Computed values

1. In<sub>2</sub>NbO<sub>8</sub>V (P2, No. 3): PET-OMAD-S (machine-learned potential) modulus of rigidity (Hill average) 53.33 GPa, Young's modulus (Voigt–Reuss–Hill average) 144.5 GPa, highest Gamma-point phonon wavenumber of the calculated cell 790.8 1/cm, ν<sub>VRH</sub> 0.354, isotropic aggregate V<sub>P</sub> 6.269 km/s, transverse sound velocity v<sub>t</sub> of the polycrystalline aggregate 2.977 km/s
2. Ge<sub>2</sub>Ir<sub>2</sub>LaMg (P-3m1, No. 164): SevenNet-l3i5 (machine-learned potential) modulus of rigidity (Hill average) 40.08 GPa, Young's modulus (Voigt–Reuss–Hill average) 106.5 GPa, elastic stiffness c11 179.8 GPa, elastic stiffness c12 85.50 GPa, elastic stiffness c13 68.84 GPa, elastic stiffness c33 138.7 GPa
3. BMg<sub>3</sub>N<sub>3</sub> (P4/mmm, No. 123): PET-OMAD-S (machine-learned potential) modulus of rigidity (Hill average) 61.58 GPa, Young's modulus (Voigt–Reuss–Hill average) 157.9 GPa, elastic stiffness c11 261.5 GPa, elastic stiffness c12 33.25 GPa, elastic stiffness c13 58.98 GPa, elastic stiffness c33 263.9 GPa
4. BGaP<sub>4</sub>Sc<sub>2</sub> (Pm, No. 6): PET-OMat-S (machine-learned potential) modulus of rigidity (Hill average) 41.19 GPa, Young's modulus (Voigt–Reuss–Hill average) 104.1 GPa, ν<sub>VRH</sub> 0.264, isotropic aggregate V<sub>P</sub> 6.049 km/s, transverse sound velocity v<sub>t</sub> of the polycrystalline aggregate 3.426 km/s, elastic Debye temperature θ<sub>D</sub> 437.6 K
5. B<sub>2</sub>CTe (I-42d, No. 122): DFT (LDA) modulus of rigidity (Hill average) 152.2 GPa, Young's modulus (Voigt–Reuss–Hill average) 357.5 GPa, elastic stiffness c11 360.4 GPa, elastic stiffness c12 66.02 GPa, elastic stiffness c13 115.3 GPa, elastic stiffness c33 333.2 GPa
6. rhombohedral Zn4SSeTe2 (R3m): Stillinger-Weber (force field) modulus of rigidity (Hill average) 34.05 GPa, Young's modulus (Voigt–Reuss–Hill average) 90.20 GPa, elastic stiffness c11 154.2 GPa, elastic stiffness c12 73.70 GPa, elastic stiffness c13 52.99 GPa, elastic stiffness c33 116.9 GPa
7. AlCuInLiS<sub>4</sub> (I-4, No. 82): PET-OMAD-S+D3(BJ) (machine-learned potential) modulus of rigidity (Hill average) 22.60 GPa, Young's modulus (Voigt–Reuss–Hill average) 60.77 GPa, elastic stiffness c11 81.35 GPa, elastic stiffness c12 54.50 GPa, elastic stiffness c13 56.19 GPa, elastic stiffness c33 89.42 GPa
8. GeSb2Se2Te2 (R-3m): PET-OMat-S (machine-learned potential) modulus of rigidity (Hill average) 19.62 GPa, Young's modulus (Voigt–Reuss–Hill average) 52.48 GPa, elastic stiffness c11 82.38 GPa, elastic stiffness c12 45.19 GPa, elastic stiffness c13 37.42 GPa, elastic stiffness c33 79.68 GPa